First-principles data

crystal; space group; case; theory; remark; d_min(C–P), q = 0 [angstrom]
ordered In₀.₅Al₀.₅P; No. 115; carbon at an interstitial site (Cᵢ); r²SCAN; this charge state isn't settled; 1.71